Compound & Space group & Functional & Shear modulus [GPa] & Young's modulus (Y) [GPa] \\
\hline
trigonal CrTa17C9 & P3m1 & r2SCAN & 152 & 381 \\